Al2CuAgS4 in I-4, (132) surface / r²SCAN+rVV10 / surface energy: 0.83 J/m²
InCd2LiTe4 in I-42m, (110) surface / r²SCAN+rVV10 / surface energy: 0.40 J/m²